Calculated properties

| Crystal | Case | Theory | Remark | Removal energy at the easiest site found, with any ligands taken from the surface [eV] |
|---|---|---|---|---|
| Si(100)-(2×1):H (one H on each dimer atom) after adsorbing 2.5 HCl per nm² | removal of one surface atom as SiHCl2(g), 1.18 nm² cell | HSE06//r²SCAN+rVV10 | not checked against measurements; a rebuilt layer, which a real surface needn't reach; an upper bound | 2.85 |